Compound & Functional & Result \\
\hline
BaTiO$_{3}$(11$\bar{2}$0) (R3m)/Cs$_{2}$PtC$_{2}$(10$\bar{1}$0) (P$\bar{3}$m1) interface & r²SCAN+rVV10 & ideal work of separation 0.397 J/m²; shortest nearest-neighbor distance across the interface 2.86 Å; interface dipole potential 1.78 eV \\
Mo deposited on CdS(10$\bar{1}$0) & r²SCAN & interface energy per unit area 0.858 J/m² \\